DFT results

Formula & Symmetry & System & Functional & Remark & Surface energy per unit area [J/m2] \\
\hline
La2NBi (100) surface & P4/nmm, No. 129 & t_film = 9.5 Å & BEEF-vdW & doubtful: it includes the strain energy of another functional's geometry & 0.8 \\
TaTi2SiC4 (11-20) surface & P3m1, No. 156 & t_film = 6.5 Å & r2SCAN meta-GGA & - & 2.0 \\